thermal ALD of Rh on Rh(211) from RhCp(CO)2, then H2, doses: 10 Pa for 2 s then 100 Pa for 10 s, with 5 s purges / a mean-field microkinetic model on RPBE//rev-vdW-DF2 (worse than guessing on published processes) (remark: this model missed its lab check; every site acts as a step edge in the model; the precursor already loosens a ligand as it lands; the model has no sink for the precursor's carbon, so any that stays limits growth; no growth of Rh; that may be false, as this functional puts deposition too far uphill; not yet steady) / net GPC (Rh, 100 °C) 0.021 atoms/nm²